Computed values

Crystal & Symmetry & Method & DOS effective mass m$_d$* of the conduction band [m_0] & Effective conduction band density of states (300 K) [cm^-3] & Energy separation to the next conduction band of the same spin [eV] & m$_h$* [m_0] & Effective hole mass for density of states calculations [m_0] & Valence band effective density of states N$_v$ at 300 K [cm^-3] \\
\hline
SbH$_2$Cl$_6$ & C2/c & r2SCAN+rVV10 & 13 & 1.1e+21 & 0.00 & 4.1 & 3.1 & 1.3e+20 \\